Calculated properties

Compound & Symmetry & Case & Functional & Remark & Result \\
\hline
Nb-W-Mo compound NbW$_{4}$Mo & Amm2 & (010) surface plane, 9.5 Å film & DFT (r2SCAN) & - & average nearest-neighbor distance 2.604 angstrom; extent of the slab's atomic coordinates along the surface normal 7.864 angstrom; smallest interatomic separation 2.452 angstrom \\
Au-Ag compound AuAg$_{7}$ & Fm$\bar{3}$m & substitutional Pt on the Ag site (Pt$_{\mathrm{Ag}}$) (next to 12 Ag), 1 in 28 & DFT (r2SCAN) & - & DOS near E$_{F}$ (about ±0.4 eV) 0.250 states/eV per atom \\
CoGeO3 & C2/c & (001) surface, 9.9 Å film & DFT (PBEsol) & - & ionisation energy 5.46 eV \\
Nb-Ru compound Nb$_{7}$Ru & I4/mmm & - & HSE12s & - & calculated energy band gap 0.00 eV \\
manganese tin sulfide MnSnS$_{4}$ & P2/m & 2D sheet, 2 layers & r2SCAN+rVV10 & - & ionisation energy 6.44 eV \\
V5Ga3 & Fmmm & - & DFT (PBEsol) & - & DOS near E$_{F}$ (about ±0.4 eV) 0.676 states/eV per atom \\
spinel MnSc$_{2}$S$_{4}$ & - & neutral interstitial Li (Li$_{\mathrm{i}}$), 28-atom cell & DFT (r2SCAN) & not the ground state & maximum atomic displacement in the host lattice 1.833 angstrom \\
strontium chromium oxide SrCrO$_{4}$ & I4$_{1}$/a & (001) surface plane, 9.2 Å film & MS1 & - & ionisation energy 7.17 eV \\
Ni-Fe compound Ni$_{3}$Fe & P6$_{3}$/mmc & substitutional Ru on the Fe site (Ru$_{\mathrm{Fe}}$), 1 in 6 & DFT (PBEsol) & - & substitutional energy 0.82 eV \\
potassium iron silver fluoride KFeAgF$_{6}$ & C2 & (100) surface plane, 8.8 Å film & HSE12 & - & electron affinity 6.37 eV \\
potassium thallium bromide K$_{2}$TlBr$_{3}$ & Immm & (010) surface plane, 9.8 Å film & hybrid DFT (HSE06) & - & calculated direct band gap 4.701 eV \\
silver gold aluminum oxide AgAuAl$_{2}$O$_{4}$ & P$\bar{6}$m2 & (11$\bar{2}$0) surface plane, 7.2 Å film & DFT (r2SCAN) & - & electron affinity 3.66 eV \\
YMn2Si2 & I4/mmm & (100) surface, 7.7 Å film & hybrid DFT (HSE06) & - & calculated energy band gap 0.00 eV \\
lead aluminum zirconium oxide PbAl$_{2}$ZrO$_{6}$ & P$\bar{3}$m1 & - & DFT (PBEsol) & - & volume 12.1 Å3/atom \\
lanthanum iron zinc oxide La$_{2}$FeZnO$_{6}$ & R$\bar{3}$ & neutral Fe-on-Zn antisite (Fe$_{\mathrm{Zn}}$), 40-atom cell & DFT (r2SCAN) & - & mean outward displacement of first-shell atoms from the defect site -0.144 angstrom; maximum atomic displacement in the host lattice 0.148 angstrom \\
Sr-Ca-Au compound Sr$_{2}$CaAu$_{2}$ & P4/mbm & - & DFT (PBEsol) & without LO-TO splitting & highest optical phonon frequency at Γ 168 cm^-1 \\